{"formula": "Al3P2Sb", "sg": "I-4m2", "case": "Ge_Al defect (next to 2 P and 2 Sb), 1/15 substitution", "xc": "MACE-MPA-0+D3(BJ) (machine-learned potential)", "substitutional energy [eV]": 1.0}
{"formula": "Pb2Sn2Te3Se", "sg": "Cm", "xc": "GW (G0W0 from r²SCAN)", "calculated electronic band gap [eV]": 0.6}
{"formula": "ruthenium(IV) oxide (RuO2)", "sg": "P42/mnm", "case": "S_O defect, 1/16 substitution", "xc": "DFT (r2SCAN)", "a [Å]": 4.548, "unit cell dimension c [Å]": 3.133, "average nearest-neighbor distance at the 3-coordinate dopant site [Å]": 2.133, "relative change in volume per atom [%]": 3.859}
{"formula": "Y-Ti-Ir-Al compound YTiIr2Al", "sg": "I-4m2", "xc": "optB86b-vdW", "remark": "doubtful: it includes the strain energy of another functional's geometry", "E_form [eV per atom]": -0.9}
{"formula": "CaMnF6", "sg": "C2/m", "xc": "hybrid DFT (HSE06)", "E_form [eV per atom]": -3.1}
{"formula": "HfNbCS", "sg": "P-6m2", "case": "Ti substituting for Nb, 1 in 8", "xc": "MACE-MPA-0 (machine-learned potential)", "substitutional energy [eV]": -0.9}
{"formula": "calcium magnesium telluride (Ca4MgTe5)", "sg": "R-3m", "case": "(11-20) surface, 6.6-Å-thick slab", "xc": "DFT (r2SCAN)", "surface energy σ [J m-2]": 0.7}
{"formula": "Fr3KBr3Cl", "sg": "Amm2", "xc": "DFT (PBEsol)", "transverse acoustic velocity vT in polycrystalline form [km s⁻¹]": 1.125, "θD from the mean sound velocity [K]": 105.5}